Formula  Space group  Method  Result
C$_{5}$H$_{3}$BrO$_{2}$  Pna2$_{1}$, no. 33  r2SCAN+rVV10  hole effective mass along c 4.3 m_0; hole mass along the b-axis 7.9 m_0; a-axis hole effective mass 31 m_0
intermetallic CsTl$_{6}$Bi$_{2}$  P4/mmm, no. 123  r2SCAN+rVV10  Im ε$_{inter}$ at ħω = 0.5 eV 47; Im ε$_{inter}$ at ħω = 0.75 eV 31; Im ε$_{inter}$ at ħω = 1 eV 29; Im ε$_{inter}$ at ħω = 1.25 eV 29; Im ε$_{inter}$ at ħω = 1.5 eV 28; Im ε$_{inter}$ at ħω = 2 eV 24
potassium sodium lead chloride (KNaPb$_{2}$Cl$_{6}$)  R3, no. 146  r2SCAN+rVV10 shifted to the HSE06 gap  n(0) 1.86; high-frequency relative permittivity 3.48; n at 589 nm 1.92; Δn (long-wavelength limit) 0.016; birefringence at a wavelength of 589 nm 0.017; V$_{d}$ 20
intermetallic Ca$_{3}$ScZn$_{4}$  P4/mmm, no. 123  r2SCAN meta-GGA  calcium 3d density of states at the Fermi energy per eV per calcium atom 0.56; scandium 3d density of states at the Fermi energy per eV per scandium atom 1.12; zinc 3d density of states at the Fermi energy per eV per zinc atom 0.008
Ta3WMo2  P4/mmm  r2SCAN meta-GGA  ħω_p 7.44 eV; Fermi velocity v$_{F}$ (rms) 7.28 ×10⁵ m/s; ρ$_{0}$ × λ 7.30 ×10⁻¹⁶ Ω m²; ω$_{p}$,min 6.76 eV; largest principal plasma frequency 7.76 eV; product of bulk resistivity and mean free path (ρ$_{0λ}$) along the optimal axis 6.70 ×10⁻¹⁶ Ω m²
NH$_{4}$AlBr$_{4}$  I4$_{1}$/a, no. 88  r2SCAN+rVV10  theoretical minimum direct band gap 4.62 eV
AgPdCl$_{2}$F$_{4}$  P-1, no. 2  r2SCAN meta-GGA  V$_{zz}$(Ag) 11.2 ×10²¹ V/m²; EFG asymmetry parameter η at the Ag site 0.77; V$_{zz}$(Cl) -21.4 ×10²¹ V/m²; EFG asymmetry parameter η at the Cl site 0.99; magnitude of the Cl quadrupole coupling constant 42.3 MHz; position of the highest-frequency peak in the chlorine NQR spectrum 24.4 MHz
Cd(SH)I  Pmn21  r2SCAN+rVV10  formation energy relative to the convex hull 6 meV per atom; atomisation energy per atom 2.57 eV atom⁻¹; mass per unit volume 4.82 g/cm³; formation enthalpy with spin-orbit coupling -0.516 eV atom⁻¹